First-principles data

Calculations on an O atom (bonded to 2 In and 1 Ga; 3.68 Å from the defect) at an O vacancy (charge +2; the missing O was bonded to 1 In, 1 Ga and 1 Zn; nearest metals In at 2.6 Å, Zn at 2.9 Å and Zn at 3.4 Å) in reduced-density amorphous InGaZnO4 (ρ = 5.24 g cm⁻³) with LAK on r2SCAN geometries (remark: such values missed their lab check; a learned potential made the glass; includes a lasting rearrangement of the glass) yield a C_Q (e²qQ/h) of ¹⁷O of 4.30 MHz.